According to r2SCAN+D3(BJ), Sr2SCl2 (space group R-3m) (remark: doubtful) has a lattice thermal conductivity along the c axis at 300 K of 1.052 W/(m K).